Calculated properties

scandium indium gallium nitride (Sc$_{4}$In$_{3}$GaN$_{8}$) (space group Pm)
functional: MACE-MPA-0 (machine-learned potential)
average volume per atom: 11.9 Å³ per atom